Calculated properties

Crystal	Symmetry	System	experimental value	Functional	Remark	Result
CuPt-ordered InGaSb₂	-	(112̄0) surface, t_film = 9.1 Å	-	HSEsol	-	electron affinity χ 3.86 eV
zinc-blende gallium bismuthide	-	Sn_Bi defect, 1 out of 16	-	r2SCAN	-	mean density of states in a window of roughly ±0.4 eV centred on E_F 0.172 states/eV per atom
Al1 Ga1 In4 Sb6	Pm, #6	-	-	MACE-MPA-0 (machine-learned potential)	-	enthalpy of formation -0.13 eV atom⁻¹
Al1 Ga1 O3	R3̄, #148	(0001) surface, t_film = 8.9 Å	-	HSE06@PBE	-	E_vac − E_VBM 7.88 eV
Ge1 S2 Se2 Sn1	Pm, #6	-	-	PBE+D3(BJ)	-	mean interlayer distance 5.868 Å
Ni1 Ru1 Si2	P2₁, #4	(0 0 1) surface, t_film = 9.1 Å	-	PET-OMat-S+D3(BJ) (machine-learned potential)	-	surface formation energy 2.58 J/m^2
W2Mo2Se7Te	Pm	neutral Se vacancy (site 6 of 7), 24-atom cell, from the pure elements	-	rev-vdW-DF2	-	E_f 2.96 eV
Fe1 Hf1 Pb1	P6̄2m, #189	-	-	MS2	doubtful: it includes the strain energy of another functional's geometry	enthalpy of formation 0.08 eV atom⁻¹
Al1 N2 Ni6 Tl1	P4/mmm, #123	-	-	r2SCAN	-	incompressibility 202 GPa
hexagonal lithium zinc antimonide	-	-	-	mBJ	-	calculated largest gap near E_F 0.950 eV; calculated E_LUMO − E_HOMO 0.950 eV
Re1 S1 Se1	P1̄, #2	-	-	PET-MAD-S 1.6+D3(BJ) (machine-learned potential)	-	cell volume per atom 19.6 Å³ per atom
Be3 S1 Se3 Zn1	R3m, #160	-	-	MACE-MPA-0+D3(BJ) (machine-learned potential)	-	C44 38.17 GPa
Al1 N3 Sc2	-	slab model of the (001) surface, thickness ≈ 13 Å	-	WC	doubtful: the gap is so narrow that the bands may be crossed or inverted	calculated lowest direct bandgap 0.126 eV
Ni2CuSn	Ama2	-	-	MACE-MPA-0 (machine-learned potential)	-	Hill shear modulus 52.01 GPa; Hill-averaged Young's modulus 138.8 GPa; Poisson's ratio (Voigt–Reuss–Hill average) 0.334; longitudinal sound speed in the polycrystalline material 4.737 km s⁻¹; transverse elastic wave velocity in the polycrystal 2.363 km s⁻¹; Debye temperature (elastic) 332.7 K
rutile tungsten dioxide	P4₂/mnm, #136	-	WO2 (P21/c): formation enthalpy -589.9 kJ/mol, or -2.038 eV/atom (298 K)	r2SCAN+rVV10	doubtful: it includes the strain energy of another functional's geometry	enthalpy of formation -2.07 eV atom⁻¹
C3 Si5	P4̄3m, #215	-	-	Tersoff (force field)	-	enthalpy of mixing ΔH_mix with respect to pure Fd3̄m carbon and Fd3̄m silicon -125.5 meV per atom